[DFT (r2SCAN)] Y2SiO4S [Pbcm, orthorhombic]: electron effective mass for density of states calculations = 1.0 m0, effective conduction band density of states (300 K) = 2.6e+19 per cm³, CB1–CB2 separation = 0.10 eV, hole effective mass m_h* = 0.88 m0, valence-band density-of-states effective mass = 3.2 m0, valence-band effective DOS at 300 K = 1.4e+20 per cm³
[DFT (r2SCAN)] TmVO4 [I41/amd]: electron effective mass for density of states calculations = 1.2 m0, effective conduction band density of states (300 K) = 3.4e+19 per cm³, CB1–CB2 separation = 0.56 eV, hole effective mass m_h* = 4.1 m0, valence-band density-of-states effective mass = 5.9 m0, valence-band effective DOS at 300 K = 3.6e+20 per cm³